Calculated properties

PBEsol predicts that the band of the Si-C stretch of CH3 bonded to Si (mixed with the motion of the slab's own bonds; 9 modes per cell) on Si(111), with one CH3 on each top Si atom (1.2 nm² cell) (remark: not checked against measurements; rough, from few k-points) has an I_IR per cell (in-plane, x + y) of 0.5 km/mol.